With r2SCAN, we obtain for interstitial oxygen near the interface between amorphous Al₂O₃ and the underlying amorphous In₃GaZn₂O₈ (3.4 Å into the amorphous In3GaZn2O8 from interface 2, bonded to 1 In + 1 O + 1 Zn at charge 0, bonded to 1 In + 2 Zn at charge -2) (remark: one site in one model; a metastable level in HSE06; the glass itself may hold the carrier; the defect moves or rebonds away from this site; not converged with the cell's size; its depth differs with its charge; the same calculation in HSE06 missed its lab check) a defect level (-1/-2) above E_V of a-In₃GaZn₂O₈ of 0.06 eV.